DFT results

Q: What does hybrid DFT (HSE06) give for Mg on Hf's site next to a vacancy of O in HfO2 [Pca21] (charge +1, spin 1/2, on the O site with 3 Hf at a mean 2.10 Å, about C1 symmetry, nucleus: O with 3 Hf at 2.04 to 2.23 Å, 2.56 Å from the atom with the most spin) (remark: this charge is never the stable one; the electron may be partly the host's own)?
A: The net p spin on the atom (in its PAW sphere) is 0.074 electrons.

Task: estimate the hybrid DFT (HSE06) result for the Be_Ga-H_i complex in beta-gallia [C2/m] (charge +1, spin 1/2, on the Ga site with 4 O at a mean 1.84 Å, about C1 symmetry, nucleus: O with 1 Be at 1.73 Å and 2 Ga at 1.93 to 2.11 Å, with the most spin).
Answer: net p spin on the atom (in its PAW sphere) 0.609 electrons